At the r2SCAN level, the Cu2O15V6(010) surface in P-1 (remark: on (010), next to O and V) shows an Ea(H2* dissociation, r2SCAN) of 0.34 eV, a DFT-r2SCAN reaction barrier for H2 dissociation starting from the free molecule and clean surface of 0.143 eV, an EFS(H2 dissociation, adjacent fragments, r²SCAN) of -0.30 eV and a transition-state (TS) energy for H2 splitting at the r2SCAN level of 0.14 eV.

According to r2SCAN, the antiperovskite InNNi3(100) surface (remark: on the NiIn side of (100), next to Ni) has an Ea(H2* dissociation, r2SCAN) of 0.58 eV, a DFT-r2SCAN reaction barrier for H2 dissociation starting from the free molecule and clean surface of 0.25 eV, an EFS(H2 dissociation, adjacent fragments, r²SCAN) of -0.82 eV and a transition-state (TS) energy for H2 splitting at the r2SCAN level of 0.25 eV.

According to r2SCAN, the BaCuSn2(110) surface in Cmcm (remark: on (110), next to Ba and Sn) has an Ea(H2* dissociation, r2SCAN) of 0.46 eV, a DFT-r2SCAN reaction barrier for H2 dissociation starting from the free molecule and clean surface of 0.358 eV, an EFS(H2 dissociation, adjacent fragments, r²SCAN) of 0.25 eV and a transition-state (TS) energy for H2 splitting at the r2SCAN level of 0.36 eV.

At the r2SCAN level, the GeLi2O5V(101) surface in P4/nmm (remark: on (101), nearest to O and V) shows an Ea(H2* dissociation, r2SCAN) of 0.74 eV, a DFT-r2SCAN reaction barrier for H2 dissociation starting from the free molecule and clean surface of 0.612 eV, an EFS(H2 dissociation, adjacent fragments, r²SCAN) of 0.21 eV and a transition-state (TS) energy for H2 splitting at the r2SCAN level of 0.61 eV.

At the r2SCAN level, the AsLaO3(11-1) surface in P2_1/m (remark: on (11−1), next to La and O) shows an Ea(H2* dissociation, r2SCAN) of 1.75 eV, a DFT-r2SCAN reaction barrier for H2 dissociation starting from the free molecule and clean surface of 1.654 eV, an EFS(H2 dissociation, adjacent fragments, r²SCAN) of 1.43 eV and a transition-state (TS) energy for H2 splitting at the r2SCAN level of 1.65 eV.

At the r2SCAN level, the CoLiN(100) surface in Pnma (remark: on (100), nearest to Li and N) shows an Ea(H2* dissociation, r2SCAN) of 0.47 eV, a DFT-r2SCAN reaction barrier for H2 dissociation starting from the free molecule and clean surface of 0.37 eV and a transition-state (TS) energy for H2 splitting at the r2SCAN level of 0.37 eV.

According to r2SCAN, the Mg12Nd(100) surface in I4/mmm (remark: on the NdMg4 side of (100), next to Nd) has an Ea(H2* dissociation, r2SCAN) of 0.24 eV, a DFT-r2SCAN reaction barrier for H2 dissociation starting from the free molecule and clean surface of 0.017 eV and a transition-state (TS) energy for H2 splitting at the r2SCAN level of 0.02 eV.

According to r2SCAN, the 4H-SZn(11-20) surface (remark: on (11−20), next to S and Zn) has an Ea(H2* dissociation, r2SCAN) of 1.20 eV, a DFT-r2SCAN reaction barrier for H2 dissociation starting from the free molecule and clean surface of 1.14 eV, an EFS(H2 dissociation, adjacent fragments, r²SCAN) of 0.94 eV and a transition-state (TS) energy for H2 splitting at the r2SCAN level of 1.14 eV.